DFT results

* In2TeS (space group R3m, No. 160): HSE06+D3 theoretical bandgap 1.03 eV
* SrBaSi (space group Pnma, No. 62), calcium incorporated on the barium sublattice (CaBa), 1/8 substitution: DFT (r2SCAN) length of lattice vector a 8.478 Å, lattice constant b 5.229 Å, cell length c 9.614 Å, mean distance between the dopant and the closest atom 3.132 Å, relative variation of the volume per atom -1.780 %
* ZnCd5S3Se3 (space group R3, No. 146), arsenic incorporated on the selenium sublattice (AsSe) (site 3 of 3), 1/12 substitution: r2SCAN+D3(BJ)-ATM theoretical largest energy gap near the Fermi level 0.885 eV, theoretical occupied-unoccupied gap 0.000 eV
* In2Ga2S3Se3 (space group C2): DFT-PBEsol mean atomic volume 21.6 Å³/atom
* W6SeS3 (space group Amm2): GFN1-xTB (tight binding) mean atomic volume 16.6 Å³/atom
* HfTa2WSi2 (space group Fmm2): HISS near-Fermi-level density of states (DOS, window half-width ≈ 0.4 eV) 0.416 states/eV per atom
* NbZnF6 (11-20) (space group R-3, No. 148), 10.5 Å thick film: DFT-PBEsol γ_surf 0.58 J m⁻²
* Ir3VY2 (space group R-3m, No. 166): hybrid DFT (HSE06) near-Fermi-level density of states (DOS, window half-width ≈ 0.4 eV) 0.436 states/eV per atom
* alpha-iron disilicide, molybdenum incorporated on the silicon sublattice (MoSi), 1/16 substitution: DFT (r2SCAN) length of lattice vector a 2.671 Å, cell length c 5.222 Å, ⟨d⟩ from the doped site to its 5 NNs 2.538 Å, relative variation of the volume per atom 1.554 %
* W5CrB8 (space group C2, No. 5): DFT (r2SCAN) magnetic moment per atom 0.13 μB per atom
* HfSn2SiO8 (space group I-4m2), neutral Sn vacancy (8-fold site), 48-atom cell: DFT (r2SCAN) avg. 1NN radial relaxation around the defect (+ outward, − inward) 0.329 Å, largest host-atom relaxation distance 0.435 Å
* Pd8YCaB2 (space group P-31m, No. 162), neutral palladium monovacancy (VPd) (12-fold site), 36-atom host supercell: TM near-Fermi-level density of states (DOS, window half-width ≈ 0.4 eV) 0.322 states/eV per atom